tetragonal La2Al2B9 (I4/mmm), element: Al
functional: r²SCAN, with a core hole
mean Al 2p3/2 binding energy with a core hole: 72.29 eV
range of the Al 2p3/2 binding energies over the sites: 0.63 eV